Simulation summary

compound; space group; theory; remark; E_f [eV/atom]
intermetallic NaSrZnBi; F-43m; HSE; -; -0.47
yttrium indium bismuth oxide (YIn5Bi2O14); C2/m; GGA-PBEsol; -; -1.57
indium gallium telluride (In3GaTe6); R3; r²SCAN; -; -0.29
A15 Ti3Sb; -; HSE; -; -0.41
cesium zinc lead chloride (Cs2ZnPbCl6); Fm-3m; PET-MAD-S 1.6 (machine-learned potential); -; -1.79
LaYSiSe; R3m; WC; doubtful: it includes the strain energy of another functional's geometry; -1.33
intermetallic Sc2Pt3Zn; P-3m1; r²SCAN; -; -1.10
Zr4CN2; I4/mmm; PET-OMat-S (machine-learned potential); -; -1.35
intermetallic Ti2In; P6_3/mmc; DFT-LDA; -; -0.17
Ti6CN5; R32; GGA-PBEsol; -; -1.34
barium vanadium nitride (BaVN2); P4/nmm; HSE; -; -0.94
lanthanum iridium telluride (La2IrTe); R-3m; DFT-LDA; doubtful: it includes the strain energy of another functional's geometry; -1.11